Calculated properties

## Ag<sub>5</sub>PdSn<sub>2</sub> in I4/mmm
rSCAN results
density of states within about 0.4 eV of the Fermi energy: 0.335 states/eV per atom